Computed values

DFT (r2SCAN) predicts that a Zn atom (bonded to 4 O; 2.51 Å from the defect) at interstitial H (charge -1; as a hydroxyl; nearest metals Ga at 2.4 Å, Zn at 2.5 Å, Zn at 2.6 Å, In at 2.7 Å and In at 2.8 Å) in amorphous InGaZnO4 (cooled at 3 K/ps) (remark: not checked against measurements; a learned potential made the glass; metals trap two of the electrons, and in HSE06 such forms are almost never as stable as charge +1; includes a lasting rearrangement of the glass; without the cell's charged background, about 0.2 eV higher per unit of positive charge; with the core hole its sign may differ) has an initial-state Zn 1s binding-energy shift (relative to its element's mean in the defect-free film) of 0.20 eV and an initial-state Zn 1s binding-energy shift (relative to the same atom without the defect) of -0.11 eV.